Calculated properties

At the r²SCAN+rVV10, averaged at 300 K level, LiSbS2 [#43] shows a mean hole mass of 0.15 mₑ.
According to a calculation of effective masses (r²SCAN on HSE06's structure, without spin-orbit coupling), ilmenite-type LiAsO3 has a mean hole mass of 4.96 mₑ, a density-of-states mass of the electrons of 0.56 mₑ, an electron mass in the lightest direction of 0.49 mₑ, an electron mass in the heaviest direction of 0.80 mₑ, an electrons' distance to the next band at their edge of 2.07 eV and a density-of-states mass of the holes of 16.17 mₑ.
According to r²SCAN+rVV10, averaged at 300 K, Ac2O2Te [#139] has a mean hole mass of 0.61 mₑ.
At the r²SCAN, averaged at 300 K level, tetragonal FeS shows a mean hole mass of 1.82 mₑ.
At the r²SCAN, averaged at 300 K level, BaSnO2 [C2/c] shows a mean hole mass of 1.71 mₑ.
According to r²SCAN, averaged at 300 K, CdGeP2 [#33] has a mean hole mass of 0.41 mₑ.
According to a calculation of effective masses (r²SCAN on HSE06+D3's structure, without spin-orbit coupling), Zn2SeBr2 [I-4m2] has a mean hole mass of 1.01 mₑ, a density-of-states mass of the electrons of 0.24 mₑ, an electron mass in the lightest direction of 0.24 mₑ, an electron mass in the heaviest direction of 0.27 mₑ, an electrons' distance to the next band at their edge of 1.75 eV and a density-of-states mass of the holes of 2.72 mₑ.
At the a calculation of effective masses (r²SCAN on HSE06+D3's structure, without spin-orbit coupling) level, LiCaBi [Pnma] shows a mean hole mass of 0.21 mₑ, a density-of-states mass of the electrons of 0.91 mₑ, an electron mass in the lightest direction of 0.23 mₑ, an electron mass in the heaviest direction of 1.04 mₑ, an electrons' distance to the next band at their edge of 0.56 eV and a density-of-states mass of the holes of 0.29 mₑ.